We ran HISS on molecular H2 at an interstitial site in a-InGaZnO4 generated with a cooling rate of 3 K/ps (remark: a learned potential made the glass; not checked against measurements) and found that its standard deviation σ over sites neighbouring voids of the smallest single-jump energy barrier for H2 to form a metal–hydrogen bond and an OH group in the 0 charge state is 0.27 eV and its scatter (one standard deviation) among sites beside voids of the barrier for the easiest single jump of H2 to another position in charge state 0 is 0.40 eV. We ran HSE06 on an interstitially incorporated H2 molecule in amorphous indium-gallium oxide (In:Ga molar ratio of 3:1) (remark: a learned potential made the glass; not checked against measurements) and found that its standard deviation σ over sites neighbouring voids of the smallest single-jump energy barrier for H2 to form a metal–hydrogen bond and an OH group in the 0 charge state is 0.14 eV and its scatter (one standard deviation) among sites beside voids of the barrier for the easiest single jump of H2 to another position in charge state 0 is 0.65 eV. When interstitial H2 in an amorphous In–Ga–Zn oxide with atomic ratio In:Ga:Zn = 1:3:2 is calculated with HSE06 (relaxed in HSE06) (remark: a learned potential made the glass; not checked against measurements), the standard deviation σ over sites neighbouring voids of the smallest single-jump energy barrier for H2 to form a metal–hydrogen bond and an OH group in the 0 charge state is 0.16 eV and the scatter (one standard deviation) among sites beside voids of the barrier for the easiest single jump of H2 to another position in charge state 0 is 0.28 eV. We ran HSE06 on interstitial H2 in an amorphous In–Ga–Zn oxide with atomic ratio In:Ga:Zn = 3:2:1 (remark: a learned potential made the glass; not checked against measurements) and found that its standard deviation σ over sites neighbouring voids of the smallest single-jump energy barrier for H2 to form a metal–hydrogen bond and an OH group in the 0 charge state is 0.16 eV and its scatter (one standard deviation) among sites beside voids of the barrier for the easiest single jump of H2 to another position in charge state 0 is 0.44 eV.